Relaxed structures from a DFT study of gaseous AsH(OiPr)2; name: diisopropoxyarsine

They can include metastable forms and fragments. An ion may have rearranged or come apart. Learned potentials proposed many of the starting structures.

The neutral form of AsH(OiPr)2 (1 As, 6 C, 15 H and 2 O atoms, singlet), relaxed in ωB97X-D3(BJ):
24
pbc="F F F"
As 0.631 0.83 -1.709
H -0.493 1.864 -1.842
C 0.484 -2.171 -0.025
C -0.071 -1.805 -1.397
C -1.221 -2.704 -1.825
O -0.563 -0.456 -1.393
H 0.842 -3.213 -0.016
H 1.321 -1.513 0.25
H -0.303 -2.065 0.739
H 0.744 -1.886 -2.144
H -2.052 -2.623 -1.105
H -0.898 -3.756 -1.868
H -1.594 -2.41 -2.817
C -0.005 3.159 0.904
C 0.157 1.645 0.909
C 0.616 1.109 2.257
O 1.143 1.265 -0.068
H -0.768 3.473 1.635
H -0.317 3.519 -0.088
H 0.95 3.643 1.164
H -0.805 1.168 0.646
H 1.597 1.536 2.521
H -0.105 1.375 3.047
H 0.712 0.014 2.227

The cation of AsH(OiPr)2 (1 As, 6 C, 15 H and 2 O atoms, charge +1, doublet), relaxed in ωB97X-D3(BJ):
24
pbc="F F F"
As 0.946 0.924 -0.266
H 1.396 2.102 -1.12
C 1.39 -0.471 -2.98
C 0.241 -1.01 -2.151
C 0.539 -2.313 -1.434
O -0.186 -0.011 -1.151
H 1.633 -1.178 -3.787
H 1.139 0.494 -3.444
H 2.308 -0.362 -2.37
H -0.664 -1.11 -2.769
H 1.43 -2.213 -0.791
H 0.742 -3.105 -2.171
H -0.316 -2.628 -0.819
C -1.572 2.073 2.654
C -1.008 1.021 1.723
C -0.388 -0.172 2.429
O 0.035 1.717 0.926
H -2.404 1.637 3.227
H -1.958 2.934 2.089
H -0.805 2.422 3.361
H -1.767 0.692 0.996
H 0.429 0.149 3.093
H -1.153 -0.673 3.041
H -0.006 -0.92 1.713

The anion of AsH(OiPr)2 (1 As, 6 C, 15 H and 2 O atoms, charge -1, doublet), relaxed in ωB97X-D3(BJ):
24
pbc="F F F"
As -0.067 0.225 -0.401
H -0.695 0.324 0.991
C -0.357 -3.53 -1.349
C -1.05 -2.185 -1.608
C -2.424 -2.387 -2.261
O -1.171 -1.46 -0.432
H -0.227 -4.118 -2.277
H 0.635 -3.354 -0.902
H -0.951 -4.125 -0.634
H -0.416 -1.627 -2.344
H -3.085 -2.946 -1.575
H -2.354 -2.943 -3.214
H -2.89 -1.408 -2.457
C 1.029 3.897 1.4
C 0.917 2.367 1.4
C 2.047 1.732 2.225
O 0.92 1.891 0.098
H 0.998 4.312 2.425
H 0.202 4.333 0.818
H 1.977 4.204 0.925
H -0.043 2.103 1.907
H 3.023 1.972 1.767
H 2.048 2.086 3.272
H 1.934 0.636 2.224

The neutral form of As(OiPr)2 (1 As, 6 C, 14 H and 2 O atoms, doublet), relaxed in ωB97X-D3(BJ):
23
pbc="F F F"
As -1.217 -1.157 1.522
C -1.45 2.305 1.537
C -0.978 1.399 0.406
C -1.188 2.013 -0.97
O -1.71 0.16 0.437
H -1.29 1.822 2.514
H -0.896 3.257 1.531
H -2.524 2.522 1.427
H 0.096 1.18 0.544
H -2.257 2.216 -1.137
H -0.839 1.329 -1.758
H -0.633 2.961 -1.06
C 0.772 -2.955 -0.68
C 0.887 -1.485 -0.295
C 2.303 -0.947 -0.434
O 0.496 -1.31 1.079
H 1.065 -3.106 -1.731
H -0.263 -3.31 -0.557
H 1.428 -3.568 -0.041
H 0.21 -0.891 -0.935
H 2.346 0.114 -0.143
H 2.99 -1.511 0.217
H 2.652 -1.038 -1.475

The cation of As(OiPr)2 (1 As, 6 C, 14 H and 2 O atoms, charge +1, singlet), relaxed in ωB97X-D3(BJ):
23
pbc="F F F"
As 0.887 1.34 0.535
C 1.356 0.478 -3.339
C 0.513 0.272 -2.099
C -0.981 0.412 -2.317
O 0.932 1.339 -1.139
H 1.147 1.457 -3.795
H 1.113 -0.307 -4.07
H 2.429 0.411 -3.108
H 0.749 -0.686 -1.612
H -1.223 1.401 -2.733
H -1.311 -0.354 -3.035
H -1.542 0.26 -1.383
C -1.495 -1.089 2.212
C -0.012 -0.778 2.173
C 0.463 0.149 3.276
O 0.27 -0.209 0.831
H -2.093 -0.163 2.191
H -1.785 -1.725 1.364
H -1.729 -1.628 3.142
H 0.576 -1.707 2.172
H -0.099 1.099 3.28
H 1.543 0.36 3.204
H 0.292 -0.332 4.25

The anion of As(OiPr)2 (1 As, 6 C, 14 H and 2 O atoms, charge -1, singlet), relaxed in ωB97X-D3(BJ):
23
pbc="F F F"
As -0.881 -0.421 1.991
C -2.588 2.261 -0.589
C -1.427 1.726 0.25
C -0.078 1.974 -0.428
O -1.642 0.351 0.474
H -3.545 2.085 -0.071
H -2.482 3.344 -0.779
H -2.625 1.737 -1.56
H -1.417 2.257 1.226
H -0.05 1.474 -1.412
H 0.727 1.552 0.191
H 0.103 3.055 -0.577
C 2.532 -2.289 0.716
C 1.058 -1.902 0.583
C 0.657 -1.697 -0.88
O 0.838 -0.735 1.342
H 2.758 -3.213 0.155
H 2.789 -2.447 1.776
H 3.172 -1.478 0.328
H 0.434 -2.725 0.992
H -0.4 -1.394 -0.931
H 1.265 -0.894 -1.33
H 0.802 -2.622 -1.467
